Computed values

| crystal | symmetry | system | functional | ΔE$_{sub}$ [eV] |
|---|---|---|---|---|
| Pd3Au12In | P4/mmm | Zn substituting for Pd (site 1 of 2), 1 in 6 | r²SCAN | -0.12 |